Calculated properties

Calculations on a B-for-Ge substitution complexed with a Si vacancy in zinc blende Si₀.₅Ge₀.₅ (ordered compound, not a random alloy, M_tot(q = -1) = 2 μB, M_tot(q = -2) = 1 μB) with DD-r2SCAN (remark: the spin is unsure; the pair isn't bound at some charges; the carrier changes its orbital on the way; from an extrapolated curve; such barriers missed their lab check, and real ones can be far lower) yield a classical electron-capture energy barrier from the crossing of the configuration-coordinate curves, initial charge -1 of 0.01 eV and a classical thermal barrier for hole capture from the 1D configuration-coordinate model, starting charge state -2 of 0.85 eV.
Calculations on O interstitial in a TiN(001)-electroded amorphous Al₂O₃ stack with 5.2 extra O atoms per nm² of area (located in the electrode at a distance of 3.2 Å from interface #1, areal concentration 8.6×10¹³ cm⁻²) with HSE06 (remark: one site in one model; not checked against measurements) yield a defect formation energy at the electrode Fermi level, referenced to O₂ molecules of 1.74 eV.
With HSE06 ΔSCF on r2SCAN geometries, we obtain for N on O's site next to interstitial H in alpha-quartz SiO2 [P3221] (charge 0, atom: N with 1 H at 1.02 Å and 2 Si at 1.69 to 1.70 Å, part of the defect) (remark: such values missed their lab check) a N 1s core-level binding energy shift relative to substitutional N on the O site in charge state -1 of 3.73 eV.
With HSE06, we obtain for a N-for-O substitution complexed with a H interstitial defect in monoclinic HfO₂ (charge +1, spin 1/2, on the O site with 3 Hf at a mean 2.08 Å, about C1 symmetry, nucleus: O with 3 Hf at 2.05 to 2.16 Å, 2.5 Å from the atom with the most spin) (remark: this charge is never the stable one) an isotropic hyperfine interaction with the oxygen-17 nucleus of -22.2 MHz, an anisotropic ¹⁷O hyperfine coupling constant b (A∥ = a + 2b) of -17.3 MHz, a spin density integrated over the atom's Voronoi cell of 0.101 electrons, a PAW-sphere s spin population of the atom of 0.003 electrons and an integrated p spin density inside the atomic PAW sphere of 0.088 electrons.
With HSE06, we obtain for a Cl-for-O substitution in monoclinic ZrO₂ [P2₁/c] (charge +2, spin 1/2, on the O site with 3 Zr at a mean 2.09 Å, about C1 symmetry, nucleus: Zr with 6 O at 2.02 to 2.33 Å and 1 Cl at 2.45 Å, 2.33 Å from the atom with the most spin) (remark: this charge is never the stable one; the sign means little, as η is near 1) a ⁹¹Zr quadrupole coupling constant C_Q of 29.1 MHz and a quadrupole asymmetry parameter of 0.95.
With PBEsol on rescaled r2SCAN geometries, we obtain for a free-standing 1.64 nm diameter [100] nanowire of CoSi2 [Fm-3m] (90 atoms per repeat, as Co30Si60, 300 K, current along the wire) (remark: not checked against measurements; partly reconstructed from the ideal cut; the k-mesh may miscount a channel) a G_ball (ΔE_F = -0.2 eV) of 12.1 G₀, a G_ball (ΔE_F = -0.1 eV) of 9.99 G₀, a G_ball (ΔE_F = +0.1 eV) of 9.04 G₀ and a G_ball (ΔE_F = +0.2 eV) of 7.61 G₀.
With rev-vdW-DF2//r2SCAN+rVV10, we obtain for the reaction Et2S → C4H9S* + H* (by C-H scission; Et2S = diethyl sulfide) on bare Cu(111) (0.88 nm² cell) (remark: r2SCAN+rVV10 missed its lab check on barriers) an activation barrier relative to the adsorbed state of 1.44 eV and an E_TS relative to the separated reactants of 0.48 eV.
With a mean-field microkinetic model on r2SCAN+rVV10//rev-vdW-DF2 (worse than guessing on published processes), we obtain for thermal ALD of RhAl on Al/Rh-terminated RhAl(110) from RhH(PF3)4, then AlH(CH3)2 (doses: 10 Pa for 2 s then 100 Pa for 10 s, with 5 s purges) (remark: this model missed its lab check; growth from the precursor alone may be false; saturation is unsure, as dense layers rebuild the surface; unlimited, CVD-like growth from an endless supply of gas, off the film's composition, with solid C favoured; not yet steady) a net Al gain per ALD cycle at a substrate temperature of 200 °C of 0.00 atoms/nm² and a net Rh gain per ALD cycle at a substrate temperature of 200 °C of 0.16 atoms/nm².
With CCSD(T)//ωB97X-D3(BJ), we obtain for gaseous ScCl2I (name: dichloroiodoscandium) (remark: not checked against measurements) a vertical IE of 10.05 eV, an adiabatic ionization potential of 9.77 eV and an electron affinity (adiabatic) of 1.91 eV.
Calculations on rutile-type TiO₂ with 1 In and 1 V substituted on the Ti sublattice per 8-formula-unit cell (energetically most favorable arrangement found, no external stress, P1 space group, axes of the rutile parent cell with a ≤ b, single-domain fixed-cell response at 0 K) with LDA (remark: the same calculation in r2SCAN+rVV10 missed its lab check; the cell is polar, so this may be a frozen ferroelectric's response; undoped rutile TiO2 comes out much too soft) yield a mean static relative permittivity of 61.4, an ε_a(0) of 58.2, a static κ along the b axis of 57.8 and a total (ionic + electronic) dielectric constant in the c direction of 68.3.
Calculations on the AsO + F⁻ channel of DEA to gaseous AsOF with B2GP-PLYP-D3(BJ)//ωB97X-D3(BJ) (remark: not checked against measurements) yield a thermodynamic threshold (T = 0 K) of 1.42 eV.
With one-shot HSE06 on r2SCAN+rVV10 orbitals and geometries, we obtain for a free-standing (101) film of 6 cation layers cut from tetragonal (P42/nmc) ZrO2 (indexed on a 3.6 × 3.6 × 5.2 Å cell, bare, doped with 1 Si for Zr per 45 Å² cell, dopants in the outermost cation layer) (remark: not checked against measurements; the k-mesh can miss a band edge) an ionisation potential of the dopant-side surface of 8.25 eV, an IP (far surface) of 7.45 eV, an electron affinity of the surface near the dopants of 3.22 eV, an electron affinity (EA) at the face farther from the dopants of 2.42 eV and a calculated band gap E_g (counting any surface states) of 5.03 eV.